| Compound | Symmetry | Case | Functional | Remark | Result |
|---|---|---|---|---|---|
| palladium sulfide (Pd₃S₂) | #155 | (101̄1) facet, 13.1-Å-thick slab | r2SCAN+SOC | - | WF 4.9 eV |
| calcium manganese iodide (Ca₂MnI₆) | #148 | atomically thin sheet, 1 monolayer | PBEsol+DMFT | - | maximum long-time d-shell magnetic moment in the paramagnetic phase 4.875 Bohr magnetons; largest unscreened (instantaneous) d-shell local moment 4.888 Bohr magnetons |
| tetragonal tungstic oxide | #130 | nickel on the tungsten site (Ni(W)), 12.5% Ni substitution | PBEsol+U | doubtful | net spin magnetization integrated over the cell 0.470 Bohr magnetons |
| Cu₃AsS₄ | #215 | cadmium on the arsenic site (Cd(As)), 1 out of 4 | PET-OMAD-S (machine-learned potential) | - | energy of substitution -0.5 eV |
| D019 Ir₃Mo | - | antimony on the molybdenum site (Sb(Mo)), 1 out of 6 | DFT (PBEsol) | - | energy of substitution 1.9 eV |
| (010) Al₃BNP₃ surface | #8 | 8.7-Å-thick slab | DFT (r2SCAN) | - | electron affinity χ 4.3 eV |
| Zn₄SeTe₂S | #8 | - | PET-OMat-S (machine-learned potential) | - | E_f -0.6 eV/atom |
| Cr2Ag2SbS6 | C2/m | (010) surface, 5.4 Å film | HISS | - | electron affinity χ 4.5 eV |